formula & symmetry & case & theory & remark & result \\
\hline
rhombohedral indium gallium nitride (InGa₆N₇) & R3 & - & HISS & - & calculated band gap E_g 3.33 eV \\
tetragonal intermetallic Ti₂Co & I4/mmm & - & r²SCAN & - & net magnetic moment μ 0.18 μB/atom \\
rhombohedral thallium antimony ditelluride (TlSbTe₂) & R3̄m & at 1.5 GPa & mBEEF & doubtful: the gap is so narrow that the bands may be crossed or inverted & calculated lowest direct bandgap 0.038 eV \\
B1 cadmium(II) selenide & - & - & MS-B86bl & doubtful: the average over energy may be far from the value at the Fermi level itself, and can even change the other way & average DOS within approximately ±0.2 eV of the Fermi level 0.272 states/eV per atom \\